Computed values

Formula	Case	Theory	Remark	l = 0 component of the spin population in the atom's PAW augmentation sphere [electrons]	on-site p spin magnetisation within the PAW radius [electrons]	d contribution to the atomic spin moment inside the PAW sphere [electrons]
InGaZnO4 with an amorphous structure	In atom (neighbours O at 2.15, 2.18, 2.19, 2.28, 2.29 and 2.34 Å; nearest metal Ga at 3.28 Å; 4.48 Å from the defect) at an O vacancy holding two H (charge +1; as one H on metal and a hydroxyl; the missing O was bonded to 1 In and 2 Ga; nearest metals Ga at 2.0 Å, Ga at 2.2 Å, In at 2.3 Å, Zn at 2.9 Å and Zn at 3.0 Å)	HSE06 on r2SCAN geometries	a learned potential made the glass; it may ionize in a larger cell; this form is never the stable one in HSE06	0.005	0.000	0.000